DFT results

DFT-HSE06 gives hexagonal ordered Rb₀.₅Li₀.₅Te (#194) (under 1.5 GPa) a calculated band-gap energy of 0.45 eV.
HSE06@PBE predicts that GeSi3O8 (C2) (-2.4% uniaxial strain along [100], other dimensions held) has a calculated band-gap energy of 6.57 eV.
DFT-PBEsol gives orthorhombic Sr₂HfZrO₆ (#25) (lattice fixed to that of Sr₂HfTiO₆) a calculated band-gap energy of 3.71 eV.
DFT-PBE predicts that orthorhombic FeGeSi (#46) has a calculated band-gap energy of 0.00 eV.
GW (G0W0@PBE) predicts that orthorhombic ordered Ge₀.₅Si₀.₅O₂ (#65) ([100] axis strained by +2%, remaining dimensions unchanged) has a calculated band-gap energy of 5.27 eV.
rVV10 predicts that ZnIn2P2I2 (R3m) has a calculated band-gap energy of 0.00 eV.
DFT-PBEsol predicts that tetragonal ordered Hf₀.₂₅Zr₀.₇₅O₂ (#115) has a calculated band-gap energy of 4.04 eV.
PW91 predicts that Ge5Si3 (P3m1) (+1% uniaxial strain along [11-20], other dimensions held) has a calculated band-gap energy of 0.19 eV.
revPBE gives PbCdS2O6 (Pm) (+0.75% biaxial strain in the (001) plane) a calculated band-gap energy of 2.67 eV.
DFT-PBEsol predicts that Hf2NbO6 (P-3m1) (-3.6% uniaxial strain along [0001], other dimensions held) has a calculated band-gap energy of 0.00 eV.
LAK gives rhombohedral Ga₂Al₃As₃Sb₂ (#160) a calculated band-gap energy of 0.32 eV.
DFT-PBE predicts that orthorhombic Au₂AgIn (#25) (shear strain of +3.6% between the [001] and [100] directions) has a calculated band-gap energy of 0.00 eV.